formula & space group & functional & volume [Å³ per atom] \\
\hline
CsLuHf$_2$O$_6$ & P$\bar{3}$m1 & r2SCAN+rVV10 & 13.6 \\
Sr$_2$SBr$_2$ & P6$_3$mc & DFT (r2SCAN) & 33.8 \\